{"compound": "Ba₂TeS₄", "space_group": "P2₁/m", "system": "Cl_S center (site 1 of 3), substituted fraction x = 1/16", "method": "DFT (r2SCAN)", "theoretical widest band gap in the vicinity of the Fermi level [eV]": 1.366, "theoretical ε(lowest unoccupied) − ε(highest occupied) [eV]": 0.021}
{"compound": "BaCuGa2", "space_group": "Cmcm", "system": "(001) surface, 7.1 Å film", "method": "r2SCAN+D3(BJ)-ATM", "work function [eV]": 3.42}